DFT results

Calculations on willemite-II Si$_3$N$_4$ [I$\bar{4}$3d] with PET-MAD-S 1.6 (machine-learned potential) yield an energy relative to the P63/m structure of 93.16 meV/atom.